First-principles data

Mg$_3$RhCu$_2$ [P4/mmm] by PET-OMAD-S (machine-learned potential) -> average volume per atom 14.9 A^3/atom
PbGeSn2Se3Te [Amm2] by rVV10 -> average volume per atom 29.2 A^3/atom
Sr$_3$In$_2$Sn$_2$ [Immm] by PBEsol -> average volume per atom 33.0 A^3/atom
NbV$_2$ [P6$_3$/mmc] by r²SCAN -> average volume per atom 15.1 A^3/atom
Ca$_4$FeMn$_2$C$_5$ [C2/m] by PBEsol -> average volume per atom 15.8 A^3/atom
Cs2AgPbCl6 [Fm-3m] by SevenNet-0 (machine-learned potential) -> average volume per atom 32.6 A^3/atom
HfNiP [Pnma] by r²SCAN -> average volume per atom 13.7 A^3/atom
Pb4Cd2Te3Se3 [C2] by vdW-DF-C09 -> average volume per atom 29.4 A^3/atom
CuAgGa$_2$Se$_4$ [I$\bar{4}$] by LDA+U -> average volume per atom 22.2 A^3/atom
Ti$_5$Re$_2$Mo [Pmm2] by HSEsol -> average volume per atom 15.5 A^3/atom
IrRhNi2Al4 [P4/mmm] by r²SCAN -> average volume per atom 12.6 A^3/atom
MoW$_6$Al [C2/m] by HSE06 -> average volume per atom 15.6 A^3/atom
KAlSe$_2$ [C2/c] by AM05 -> average volume per atom 30.9 A^3/atom
BaCaSr$_2$Zn$_2$Bi$_4$ [Cm] by PBEsol -> average volume per atom 32.7 A^3/atom
FeIr2Pd [R-3m] by SevenNet-l3i5 (machine-learned potential) -> average volume per atom 14.0 A^3/atom
Cu$_2$ZrS$_3$ [P2$_1$/m] by rVV10 -> average volume per atom 19.7 A^3/atom